First-principles data

Calculations on B12H12Sc (C2/c) with HSE06 hybrid DFT yield a sizes of the largest moments within atomic spheres (Sc) of 0.53 μB.

Calculations on Cs2F6NaNi (C2/m) with HSE06 hybrid DFT yield a sizes of the largest moments within atomic spheres (Ni) of 0.84 μB.